Formula	Symmetry	Case	Functional	Remark	Result	expt.
ordered MnSi1.5Ge0.5	Amm2, #38	-	DFT (r2SCAN)	-	DOS near EF (about ±0.4 eV) 0.225 states/eV per atom; spin polarisation near the Fermi level 71.62 %; largest normal-mode wavenumber at the simulation cell's Brillouin-zone center 470.8 cm-1; largest local magnetic moment (spin contribution) 1.211 μB; element-resolved orbital moment for the most magnetic element 0.001 μB; MnSi2–MnGe2 mixing energy (I4/mmm endmembers as reference) 50.31 meV atom⁻¹	-
Mo3IrPtAl3	P3	-	OFR2	-	DOS near EF (about ±0.4 eV) 0.770 states/eV per atom	-
LaRh6Se8	R-3, #148	neutral carbon interstitial defect (C_i), 30 atoms/cell	optB88-vdW	-	DOS near EF (about ±0.4 eV) 0.444 states/eV per atom	-
ordered Ta1.75Nb0.25N	P3m1, #156	-	vdW-DF3-opt1	-	DOS near EF (about ±0.4 eV) 0.427 states/eV per atom	-
MgAgZn2Se4	I-42m, #121	zinc-site mercury (Hg_Zn), sublattice concentration 1/8	DFT (PBEsol)	-	DOS near EF (about ±0.4 eV) 0.502 states/eV per atom	-
SrMg6Al2	P4/mmm, #123	neutral nitrogen interstitial defect (N_i), 72 atoms/cell	AM05	-	DOS near EF (about ±0.4 eV) 0.449 states/eV per atom	-
TaW2ReSe8	Pmm2, #25	-	rVV10	doubtful: the cells may be in different spin or electronic states, so their differences needn't come from the stated change	DOS near EF (about ±0.4 eV) 0.415 states/eV per atom; isotropic shear modulus μ (Hill approximation) 31.19 GPa; isotropic Young's modulus in the Voigt–Reuss–Hill (VRH) scheme 77.31 GPa	-
Mg2AuIn	P4/mmm, #123	indium-site germanium (Ge_In), sublattice concentration 1/8	N12	-	DOS near EF (about ±0.4 eV) 0.326 states/eV per atom	-
CaMg6In4	P-6m2, #187	indium-site zinc (Zn_In) (6-fold site), sublattice concentration 1/12	DFT (PBEsol)	-	DOS near EF (about ±0.4 eV) 0.361 states/eV per atom	-
SnTe2	I4/mmm, #139	tin-site antimony (Sb_Sn), sublattice concentration 1/10	N12	-	DOS near EF (about ±0.4 eV) 0.553 states/eV per atom	-
ordered Ta0.5Nb0.5W3	P4/mmm, #123	tantalum-site hafnium (Hf_Ta), sublattice concentration 1/4	DFT (PBEsol)	-	DOS near EF (about ±0.4 eV) 0.432 states/eV per atom	-
MnAu5In	P4/mmm	-	DFT (LDA)	-	DOS near EF (about ±0.4 eV) 0.451 states/eV per atom; spin polarisation near the Fermi level -27.69 %; largest local magnetic moment (spin contribution) 3.933 μB	-
Ta	P63/mmc, #194	substitutional titanium dopant (Ti_Ta) (16-fold site), sublattice concentration 1/36	DFT (r2SCAN)	-	DOS near EF (about ±0.4 eV) 0.811 states/eV per atom	-
SrZn3Ga2	P6/mmm	-	DFT (r2SCAN)	-	DOS near EF (about ±0.4 eV) 0.306 states/eV per atom	-
Mg3Al13	Amm2, #38	magnesium-site manganese (Mn_Mg) (next to 10 Al and 2 Mg), sublattice concentration 1/6	mBEEF	-	DOS near EF (about ±0.4 eV) 0.356 states/eV per atom; spin polarisation near the Fermi level -1.74 %; net μ_spin per cell 3.557 μB; largest local magnetic moment (spin contribution) 3.640 μB	-
Ga3AlN2P2	R3m	-	HISS	-	DOS near EF (about ±0.4 eV) 0.025 states/eV per atom	-
211 MAX phase V2AlC	-	-	DFT (r2SCAN)	-	DOS near EF (about ±0.4 eV) 0.522 states/eV per atom	-
AuBi2Sb	R-3m, #166	neutral missing bismuth atom (V_Bi), 28 atoms/cell	hybrid DFT (HSE06)	-	DOS near EF (about ±0.4 eV) 0.420 states/eV per atom	-
MnAl	Pm-3m, #221	-	DFT (LDA)	-	DOS near EF (about ±0.4 eV) 1.015 states/eV per atom; spin polarisation near the Fermi level -73.86 %; largest local magnetic moment (spin contribution) 1.721 μB	MnAl (τ, P4/mmm): ordered moment 1.94 μB (for Mn)
Sr4RuFe3O12	P4/mmm, #123	-	hybrid DFT (HSE06)	doubtful: the cells may be in different spin or electronic states, so their differences needn't come from the stated change	DOS near EF (about ±0.4 eV) 0.027 states/eV per atom; spin polarisation near the Fermi level 59.87 %	-
Zr6RhAs2	P31m	neutral N interstitial, 27-atom cell	AM05	-	DOS near EF (about ±0.4 eV) 0.684 states/eV per atom	-
CaCu2O3	Pmmn	Rh substituting for Cu, 25% Rh	MS-B86bl	-	DOS near EF (about ±0.4 eV) 0.372 states/eV per atom	-
Ca3CuGa3Sn2	P-62m, #189	-	rMS-RPBEl	-	DOS near EF (about ±0.4 eV) 0.330 states/eV per atom	-
Pd5Pt3Te12	Pm	-	OFR2	-	DOS near EF (about ±0.4 eV) 0.396 states/eV per atom	-